Simulation summary

Within WC, VCrH (Cm) (+4.5% (001) biaxial strain) is found to have a density of states within about 0.2 eV of the Fermi level of 0.639 states/eV per atom and a mean Fermi velocity of 2.928 10⁵ m/s.

SnO2 (P6222) was studied in HSE06@PBE, where its calculated band gap equals 3.46 eV. In experiments on SnO2 (rutile, P42/mnm), the band gap is 3.7 eV.